DFT results

## a-InGaZnO4 model prepared by cooling at 270 K/ps, O atom (bonded to 3 In and 1 Zn; 2.51 Å from the defect) at an O vacancy (charge +2; the missing O was bonded to 1 In, 1 Ga and 1 Zn; nearest metals Ga at 1.7 Å, Zn at 2.4 Å, In at 2.9 Å, Zn at 3.1 Å and In at 3.6 Å)
DFT (r2SCAN) results
remark: not checked against measurements; a learned potential made the glass; the structure isn't a minimum in HSE06; without the cell's charged background, about 0.2 eV higher per unit of positive charge; with the core hole its sign may differ
initial-state oxygen 1s core-electron binding energy minus its mean value in the film without defects: 0.56 eV
initial-state O 1s core-level binding energy shift relative to the same atom in the defect-free structure: 0.39 eV

## N2 adspecies on the Si termination of Mo5Si3(110)
detailed balance with unit sticking on r2SCAN+rVV10//rev-vdW-DF2 results
remark: the same calculation in rev-vdW-DF2 missed its lab check on binding energies
log10 k_des(200 °C) in s⁻¹: 10.7
log10 k_des(300 °C) in s⁻¹: 11.5
log10 k_des(400 °C) in s⁻¹: 12.0

## gaseous Mo(PhEt)(CO), name: carbonyl(ethylbenzene)molybdenum
ωB97M-V//ωB97X-D3(BJ) results
remark: not checked against measurements
vertical ionisation energy (VIE): 6.34 eV
first adiabatic ionization energy: 6.13 eV
vertical electron affinity EA_v: 0.37 eV
adiabatic electron affinity: 0.61 eV
E(neutral) − E(anion) at the anion's equilibrium geometry: 0.90 eV

## Zn at the Σ9 (114)[1-10] symmetric tilt grain boundary in bcc Mo, solute coverage 1.19 atoms/nm²
RPBE results
remark: the same calculation in r2SCAN missed its lab check
energy change on moving the solute from its most stable bulk Mo site to the most stable segregation site (negative if bound): -0.56 eV